First-principles data

Compound	Space group	Theory	Net moment [μB per atom]
orthorhombic FeGeP	Pmn21, orthorhombic	r2SCAN meta-GGA	0.00
tetragonal KNO3	P-421m, tetragonal	DFT (PBE)	0.00